With PBE0, we obtain for P on Si's site next to P on Si's site in Si2N2O (space group Cmc21) a transition level (2+/0) above E$_v$ of 3.70 eV and a transition level (0/2−) above E$_v$ of 5.88 eV.
With HSE06 hybrid DFT, we obtain for a boron–oxygen defect pair ($\mathrm{B_{Ga}}$–$\mathrm{O_{As}}$) in GaAs (remark: B_Ga–O_As(-3) has rearranged away from the named sites) a metastable triple acceptor level (2−/3−) above E$_v$ of 1.04 eV and a metastable triple acceptor level (2−/3−) below E$_c$ of 0.31 eV.
Calculations on a lithium substitutional on zinc ($\mathrm{Li_{Zn}}$) in ZnGaAlO$_4$ (space group Imma, #74) with r2SCAN with HSE06 band edges (remark: further charges may be stable) yield a ZPL energy for electron capture by the 0 charge state of 4.09 eV, a Franck–Condon shift for electron capture at charge 0 of 1.13 eV, a mean phonon energy ħω for electron capture at q = 0 of 65 meV, a lower limit of the Huang-Rhys parameter for electron capture at q = 0 of 17.4, a classical electron capture barrier for charge state 0 of 1.93 eV and a vertical emission energy for radiative electron capture by the 0 state of 2.96 eV.
Calculations on AgNb$_2$Se$_4$ (space group P3m1, #156) with r2SCAN+rVV10 yield a calculated bandgap in the monolayer limit of 0.00 eV.
Calculations on Sc$_2$Se$_3$ (space group P$\bar{3}$m1, #164) with HSE06 hybrid DFT yield a calculated bandgap in the monolayer limit of 2.31 eV.
With r2SCAN+rVV10, we obtain for the (10-1) surface of Sr5CaTe6 (space group C2/m) (ending in Sr5CaTe6 over Sr5CaTe6) an E$_{surf}$ of 0.43 J/m².
With r2SCAN meta-GGA, we obtain for an Y$_6$GaAl$_2$(101) slab (space group Immm, #71) (half a layer of Ga termination above Y) a half the trace of the surface stress tensor (tensile positive) of 0.3 N/m.
Calculations on a tin–fluorine defect pair ($\mathrm{Sn_{Hf}}$–$\mathrm{F_{i}}$) in monoclinic HfO$_2$ (space group P2$_1$/c, #14) with HSE06 hybrid DFT (remark: Sn_Hf–F_i(+1) can rearrange into a lower defect; Sn_Hf–F_i(+1) is lower with its parts further apart; Sn_Hf–F_i can rearrange into a lower defect; F_i(+1) can rearrange into a lower defect; F_i can rearrange into a lower defect) yield an E$_b$ for Fermi level at the host's own trapped hole's level (positive if bound) of -0.01 eV.
Calculations on Ho on Li's site in Li5AlO4 (space group Pbca) (site 8c at 0.17 0.62 0.61) with r2SCAN with HSE06 band edges (remark: further charges may be stable; 4f levels left out) yield a double donor level (2+/+) above E$_v$ of 5.03 eV, a double donor level (2+/+) below E$_c$ of 1.60 eV, a donor level (+/0) above E$_v$ of 5.76 eV and a donor level (+/0) below E$_c$ of 0.87 eV.
With r2SCAN meta-GGA, we obtain for a PtCu$_3$(110) slab (space group Pm$\bar{3}$m, #221) (half a layer of PtCu termination above 2 Cu) an E$_{surf}$ of 1.88 J/m².
With HSE06 hybrid DFT, we obtain for an aluminum–vacancy defect pair ($\mathrm{Al_{Zn}}$–$\mathrm{V_{Zn}}$) in ZnO a donor level (+/0) above E$_v$ of 0.38 eV, a donor level (+/0) below E$_c$ of 2.15 eV, an acceptor level (0/−) above E$_v$ of 0.77 eV and an acceptor level (0/−) below E$_c$ of 1.76 eV.
With r2SCAN meta-GGA, we obtain for Ti$_3$MoC$_4$ (space group R$\bar{3}$m, #166) a calculated E$_g$ of 0.00 eV.
With r2SCAN meta-GGA, we obtain for a neutral tungsten vacancy ($\mathrm{V_{W}}$) in WAl$_{12}$ (space group Im$\bar{3}$, #204) (W-rich) an energy of formation of 2.10 eV.
With r2SCAN+rVV10, we obtain for Hg$_2$PBr (space group Pmma, #51) a volume per atom of 28.5 Å³ per atom.
Calculations on a magnesium substitutional on indium ($\mathrm{Mg_{In}}$) in Cu$_2$In$_2$TeS$_3$ (space group C2, #5) (in the growth that favours it most) with r2SCAN with HSE06 band edges yield a formation energy E$_f$ of the defect with charge 0 for a Fermi level at the top of the valence band of 0.98 eV and a formation energy E$_f$ of the defect with charge -1 for a Fermi level at the top of the valence band of 1.02 eV.
Calculations on the (010) surface of VCr2Ga (space group Ama2) (ending in 2 Ga over VCr) with r2SCAN meta-GGA yield a workfunction of 4.55 eV.
Calculations on a random alloy of Cd0.625Zn0.375GeP2 (space group I-42d) with r2SCAN meta-GGA yield a volume per atom of 21.5 Å³ per atom.
With r2SCAN with HSE06 band edges, we obtain for interstitial Li in LiMg4Os2H13 (space group P63/mmc) (remark: further charges may be stable) an unpaired electron count at charge +1 of 0.00 and an unpaired electron count at charge 0 of 1.
With DD-RSH-CAM, we obtain for interstitial V in AlVO4 (space group C2/m) (remark: further charges may be stable) a donor level (+/0) above E$_v$ of 4.17 eV and a donor level (+/0) below E$_c$ of 0.89 eV.
With DD-RSH-CAM, we obtain for interstitial O in Ba3(AsO4)2 (space group R-3m) a double acceptor level (−/2−) above E$_v$ of 4.62 eV and a double acceptor level (−/2−) below E$_c$ of 3.69 eV.
Calculations on interstitial H in Zn2VN3 (space group Cmc21) (in the growth that favours it most) with r2SCAN with HSE06 band edges yield a formation energy E$_f$ of the defect with charge +1 for a Fermi level at the top of the valence band of -0.49 eV, a formation energy E$_f$ of the defect with charge 0 for a Fermi level at the top of the valence band of 1.82 eV and a formation energy E$_f$ of the defect with charge -1 for a Fermi level at the top of the valence band of 4.66 eV.
Calculations on the (111) surface of PaN (space group Fm-3m) (ending in half a plane of N over Pa) with r2SCAN meta-GGA yield an E$_{surf}$ of 2.24 J/m².
With r2SCAN+U on a learned potential's paths, we obtain for migration of the calcium vacancy in CaV$_2$O$_4$ (space group P2$_1$/c, #14) (ion charge: 2, path: the easiest) a migration energy of 0.95 eV.
With HSE06 hybrid DFT, we obtain for a Ba$_3$GdInS$_6$(10$\bar{1}$1) slab (space group R$\bar{3}$c, #167) (half a layer of In termination above S, from the bulk band edges) a conduction band minimum below the vacuum level of 2.76 eV.